bismuth palladium oxide Bi2PdO4 (P4/ncc), conduction electrons
functional: HSE06 + spin-orbit coupling
Seebeck coefficient (1e+18 cm⁻³ doping, 600 K): -604 μV K⁻¹
Seebeck coefficient (1e+19 cm⁻³ doping, 600 K): -406 μV K⁻¹
Seebeck coefficient (1e+20 cm⁻³ doping, 600 K): -216 μV K⁻¹
Seebeck coefficient (1e+21 cm⁻³ doping, 600 K): -70 μV K⁻¹

barium calcium zinc phosphide BaCaZnP2 (Cmc21), hole carriers
functional: r2SCAN + spin-orbit coupling
remark: The undoped crystal's own electrons and holes change the coefficient by 10 μV/K or more up to 10¹⁸ per cm³ at 900 K, and the second set's often at heavier doping and lower temperature too. Those values hang on the gap, and on giving electrons and holes the same relaxation time. r2SCAN usually makes a gap too narrow. HSE06 gives these bands a gap of 1.18 eV
Seebeck coefficient (1e+18 cm⁻³ doping, 600 K): 612 μV K⁻¹
Seebeck coefficient (1e+19 cm⁻³ doping, 600 K): 416 μV K⁻¹
Seebeck coefficient (1e+20 cm⁻³ doping, 600 K): 226 μV K⁻¹
Seebeck coefficient (1e+21 cm⁻³ doping, 600 K): 75 μV K⁻¹

lithium molybdenum nitride Li6MoN4 (P42/nmc), hole carriers
functional: HSE06 + spin-orbit coupling
Seebeck coefficient (1e+18 cm⁻³ doping, 600 K): 717 μV K⁻¹
Seebeck coefficient (1e+19 cm⁻³ doping, 600 K): 519 μV K⁻¹
Seebeck coefficient (1e+20 cm⁻³ doping, 600 K): 326 μV K⁻¹
Seebeck coefficient (1e+21 cm⁻³ doping, 600 K): 159 μV K⁻¹

Li2TeO4 (P4122), hole carriers
functional: r2SCAN + spin-orbit coupling
remark: The holes are so heavy that they may hop rather than move in bands, which the calculation assumes
Seebeck coefficient (1e+18 cm⁻³ doping, 600 K): 829 μV K⁻¹
Seebeck coefficient (1e+19 cm⁻³ doping, 600 K): 630 μV K⁻¹
Seebeck coefficient (1e+20 cm⁻³ doping, 600 K): 432 μV K⁻¹
Seebeck coefficient (1e+21 cm⁻³ doping, 600 K): 236 μV K⁻¹